Calculated properties

crystal & symmetry & case & theory & result & measured \\
\hline
AlLiMg2S4 & Pmn21, no. 31 & - & r2SCAN & D_calc 2.05 g cm⁻³; formation energy with respect to competing phases 11 meV/atom; E_coh per atom 4.12 eV atom⁻¹ & - \\
CaGd2Se4 & Fd-3m, no. 227 & - & r2SCAN & D_calc 5.07 g cm⁻³; E_coh per atom 5.03 eV atom⁻¹ & - \\
tetragonal triuranium silicide & - & - & PBE & D_calc 16.02 g cm⁻³; formation energy with respect to competing phases -117 meV/atom; E_coh per atom 6.10 eV atom⁻¹; density of states at the Fermi energy 2.17 per eV per atom & density 15.58 g/cm³ (body-centered tetragonal, X-ray diffraction) \\
EuO6TaTi & Cm, no. 8 & - & r2SCAN & D_calc 6.65 g cm⁻³; formation energy with respect to competing phases 18 meV/atom; E_coh per atom 6.81 eV atom⁻¹ & - \\
Mn5(AsF6)2F18 & P-1 & - & r2SCAN+U & D_calc 3.70 g cm⁻³; formation energy with respect to competing phases 17 meV/atom & - \\
Li2NiSb & F-43m & - & r2SCAN & D_calc 5.67 g cm⁻³; formation energy with respect to competing phases 63 meV/atom; E_coh per atom 3.06 eV atom⁻¹; density of states at the Fermi energy 0.39 per eV per atom & - \\
CaO5ReSi & C2/c, no. 15 & - & r2SCAN & D_calc 5.78 g cm⁻³; E_coh per atom 6.15 eV atom⁻¹ & - \\
HLiNiO5S & P-1, no. 2 & - & r2SCAN+U & D_calc 3.37 g cm⁻³; formation energy with respect to competing phases 18 meV/atom & - \\
rubidium hexafluoroantimonate & R-3, no. 148 & - & r2SCAN & D_calc 4.14 g cm⁻³; formation energy with respect to competing phases -272 meV/atom; E_coh per atom 3.86 eV atom⁻¹ & - \\
ZrH4Si2O4 & P-4m2 & - & r2SCAN+D4 & D_calc 2.16 g cm⁻³; formation energy with respect to competing phases 171 meV/atom & - \\
F3O3PTe & Cc, no. 9 & - & r2SCAN & D_calc 3.08 g cm⁻³; formation energy with respect to competing phases 3 meV/atom; E_coh per atom 4.24 eV atom⁻¹ & - \\
titanium monosilicide & Cmmm, no. 65 & - & r2SCAN & D_calc 4.39 g cm⁻³; formation energy with respect to competing phases 267 meV/atom; E_coh per atom 5.20 eV atom⁻¹; density of states at the Fermi energy 0.52 per eV per atom & TiSi (orthorhombic, Pnma): density 4.34 g/cm³ (printed as specific gravity) \\
NiSiF6 & R-3 & - & r2SCAN+U & D_calc 3.86 g cm⁻³; formation energy with respect to competing phases -25 meV/atom & - \\
Al2CaSi2 & P-3m1, no. 164 & - & r2SCAN+rVV10 & D_calc 2.39 g cm⁻³; formation energy with respect to competing phases -63 meV/atom; density of states at the Fermi energy 0.10 per eV per atom & - \\
InTa3 & Pm-3n, no. 223 & - & PBE & D_calc 14.45 g cm⁻³; E_coh per atom 6.54 eV atom⁻¹; density of states at the Fermi energy 1.71 per eV per atom & - \\
BI4Tl & I-42m, no. 121 & - & r2SCAN & D_calc 4.93 g cm⁻³; formation energy with respect to competing phases 2 meV/atom; E_coh per atom 2.53 eV atom⁻¹ & - \\
B6Ni2O11 & P3121, no. 152 & - & r2SCAN+U & D_calc 4.07 g cm⁻³; formation energy with respect to competing phases 18 meV/atom & - \\
BaPaUO6 & P4/nmm & - & r2SCAN+U & D_calc 7.24 g cm⁻³; formation energy with respect to competing phases 27 meV/atom & - \\
N3O3Te8Th6 & P-4m2, no. 115 & no spin & r2SCAN+rVV10 & D_calc 8.64 g cm⁻³; E_coh per atom 6.08 eV atom⁻¹; density of states at the Fermi energy 0.275 per eV per atom & - \\
ScTi3N5 & Cm & - & r2SCAN+rVV10 & D_calc 4.24 g cm⁻³; E_coh per atom 6.56 eV atom⁻¹ & - \\
CdMgS2 & Cmmm, no. 65 & - & r2SCAN+rVV10 & D_calc 3.37 g cm⁻³; E_coh per atom 3.49 eV atom⁻¹ & - \\
ThUOs2B6 & P-6m2 & - & PBE & D_calc 12.85 g cm⁻³; formation energy with respect to competing phases 50 meV/atom; E_coh per atom 7.17 eV atom⁻¹; density of states at the Fermi energy 0.30 per eV per atom & - \\
GeRh2S3 & P21, no. 4 & - & PBE & D_calc 6.46 g cm⁻³; formation energy with respect to competing phases 28 meV/atom; E_coh per atom 4.55 eV atom⁻¹; density of states at the Fermi energy 0.07 per eV per atom & - \\
ruthenium dioxide & Pnma, no. 62 & no spin & r2SCAN & D_calc 6.39 g cm⁻³; E_coh per atom 5.06 eV atom⁻¹; density of states at the Fermi energy 0.399 per eV per atom & RuO2 (P42/mnm): density 7.05 g/cm³, cohesive energy 5.02 eV per atom (heats of formation) \\
layered perovskite F4MgRb2 & - & - & r2SCAN & D_calc 3.98 g cm⁻³; E_coh per atom 4.33 eV atom⁻¹ & - \\
AgBrCl4 & C2/c, no. 15 & - & PBE & D_calc 2.93 g cm⁻³; formation energy with respect to competing phases 58 meV/atom; E_coh per atom 1.77 eV atom⁻¹ & - \\
AsCl6 & C2/m, no. 12 & - & r2SCAN+D4 & D_calc 2.31 g cm⁻³; formation energy with respect to competing phases 59 meV/atom & - \\
melilite-type Be2O7SiSm2 & - & - & HSE06 & D_calc 5.79 g cm⁻³; formation energy with respect to competing phases -21 meV/atom & - \\
BeF6Mg2 & P21, no. 4 & - & PBE & D_calc 2.83 g cm⁻³; formation energy with respect to competing phases 49 meV/atom; E_coh per atom 4.90 eV atom⁻¹ & - \\
Ba3La2Al2O7(O2)2 & I4mm & - & r2SCAN & D_calc 6.06 g cm⁻³; formation energy with respect to competing phases 44 meV/atom; E_coh per atom 5.89 eV atom⁻¹ & - \\
Ir2MnV & P4/mmm, no. 123 & - & r2SCAN & D_calc 14.74 g cm⁻³; formation energy with respect to competing phases 16 meV/atom; E_coh per atom 6.06 eV atom⁻¹; density of states at the Fermi energy 0.79 per eV per atom & - \\
CsCu2H3 & Cmcm, no. 63 & - & r2SCAN & D_calc 4.20 g cm⁻³; formation energy with respect to competing phases 5 meV/atom; E_coh per atom 2.68 eV atom⁻¹ & - \\